First-principles data

We ran DFT (PBE) on SnCSi2O8 in #5 (+3% (010) biaxial strain) (remark: doubtful) and found that its hole mass (harmonic mean over directions) is 3.863 m_e.

When Zn3STe2 in #21 (-1.2% (001) biaxial strain) is calculated with DFT (PBEsol), the hole mass (harmonic mean over directions) is 0.227 m_e, the energy relative to the unstrained cell is 1.982 meV/atom and the mean in-plane stress, positive in tension is -0.940 GPa.

When ordered Hf0.5Zr0.5SiO4 in #38 is calculated with PBE+D3(BJ), the hole mass (harmonic mean over directions) is 1.409 m_e.

We ran DFT (PBE) on tetragonal γ-AlLiO2 (+1.6% biaxial strain parallel to (001), zero out-of-plane strain) and found that its hole mass (harmonic mean over directions) is 2.598 m_e, its energy relative to the unstrained cell is 3.234 meV/atom and its mean in-plane stress, positive in tension is 2.872 GPa.

When MgHgI4 in P-4m2 is calculated with r²SCAN+rVV10, the hole mass (harmonic mean over directions) is 0.849 m_e.

When AlGa2As3 in #156 (-2.25% (0001) biaxial strain) is calculated with RPBE+D3(BJ), the hole mass (harmonic mean over directions) is 0.150 m_e.

When AlScLa2O6 in #87 is calculated with DFT (PBEsol), the hole mass (harmonic mean over directions) is 0.956 m_e.

We ran DFT (LDA) on GaSc2Y3N6 in #8 and found that its hole mass (harmonic mean over directions) is 0.480 m_e.

We ran DFT (LDA) on TiSiO4 in Cmmm and found that its hole mass (harmonic mean over directions) is 1.900 m_e.

When ordered Ga0.5Al0.5As0.5Sb0.5 in #156 is calculated with SCAN, the hole mass (harmonic mean over directions) is 0.154 m_e.

When ordered ZnIn0.5Al1.5O4 in #166 (applied [1-100]–[0001] shear of +3.6%) is calculated with PBE+D3(BJ), the hole mass (harmonic mean over directions) is 1.705 m_e.

We ran DFT (PBEsol) on ZnBeS2 in #160 (+2% (0001) biaxial strain) and found that its hole mass (harmonic mean over directions) is 0.493 m_e, its energy relative to the unstrained cell is 7.119 meV/atom and its mean in-plane stress, positive in tension is 3.331 GPa.